DFT-r2SCAN predicts that an O atom (bonded to 3 In and 1 Zn; 3.51 Å from the defect) at interstitial H (charge +1; as a hydroxyl; nearest metals In at 2.6 Å, In at 2.7 Å, In at 2.7 Å, Zn at 2.8 Å and Ga at 3.2 Å) in amorphous indium gallium zinc oxide with an atomic ratio of In:Ga:Zn = 2:1:1 (remark: not checked against measurements; a learned potential made the glass; without the cell's charged background, about 0.2 eV higher per unit of positive charge; with the core hole its sign may differ) has a ΔEB(O 1s, initial state) with respect to the pristine-film O average of 0.55 eV and an initial-state chemical shift of the O 1s XPS binding energy from the same atom's defect-free value of 0.29 eV.
transition-state theory on optB88-vdW//r²SCAN+rVV10 (no better than guessing on published processes) predicts that the initial uptake of MoO2Cl2 after the inhibitor butanethiol (100 Pa; a full layer wherever it stays) on bare Pt(111) versus amorphous HfO2 with 6.7 OH per nm² (precursor at 10 Pa) (remark: r2SCAN+rVV10 missed its lab check on sticking probabilities; first steps on ideal surfaces, not a film's selectivity; one patch of a glass that a learned potential made; the limits are for a further step that takes 1 s or no time; this approach missed its lab check on selectivity; uptake on Pt(111) is rough) has a lower limit of log_10[R_uptake(Pt(111))/R_uptake(HfO2)] at 250 °C of -26.0 and a log10(uptake rate on Pt(111) / uptake rate on HfO2) at 250 °C, upper limit of -12.2.
DFT-PBEsol predicts that a 5-atom Pt cluster on the bare AlN(10-10) surface (lowest-energy isomer identified, without surface reaction) (remark: the same calculation in r2SCAN+rVV10 missed its lab check; a larger cell may hold a lower, longer shape) has an island binding energy per atom with respect to well-separated adatoms (> 0 if bound) of 0.86 eV, an E_detach (one atom to an isolated adatom) of 1.16 eV, an excess energy per atom relative to the bulk metal of 1.09 eV and a fragmentation energy into adsorbed clusters of 3 and 2 atoms of 2.02 eV.
HSE06 on r²SCAN geometries predicts that Si3Ge (P-4m2) with C on 2.08% of the Si sites (7.5×10²⁰ cm⁻³) (ordered alloy, periodic array of neutral dopants, site beside 4 Si, at the undoped r2SCAN lattice, site symmetry -42m, no spin-orbit coupling) (remark: this method missed its lab check; another form is close in energy, and other methods may prefer it) has a calculated Eg(doped) − Eg(undoped), taken between host-like band edges of -0.016 eV.